DFT results

[DFT-r2SCAN] Cs2BaPtO4 [I-4m2, #119]: formation energy = -1.46 eV per atom
[PET-OMAD-S (machine-learned potential)] Cd3STe2 [P63mc]: formation energy = -0.42 eV per atom
[DFT-HSE06] CuGaSe2 [P-4m2, #115]: formation energy = -0.62 eV per atom; vs lab value: CuGaSe2 (I-42d): formation enthalpy -316.6 kJ/mol, or -0.8203 eV/atom
[r2SCAN+rVV10] GeSiCSn [P-4m2, #115]: formation energy = 0.49 eV per atom
[r2SCAN+D3(BJ)] BiPS2I2 [Pm, #6]: formation energy = -0.38 eV per atom
[DFT-HSE06] A15 Mo3Al [Pm-3n, #223]: formation energy = -0.24 eV per atom
[r2SCAN+D3(BJ)] Ga2AlN2As [P3m1]: formation energy = -0.56 eV per atom
[PET-MAD-S 1.6 (machine-learned potential)] K2BaSrI6 [R3]: formation energy = -2.02 eV per atom
[BEEF-vdW] Zr2In [P63/mmc, #194]: formation energy = -0.22 eV per atom
[SevenNet-0 (machine-learned potential)] V5Pt [Cmmm, #65]: formation energy = -0.27 eV per atom
[DFT-HSE06] CaY2F8 [C2/m, #12]: formation energy = -4.22 eV per atom
[DFT-HSE06] Li2ZnThTe4 [P2/m]: formation energy = -1.01 eV per atom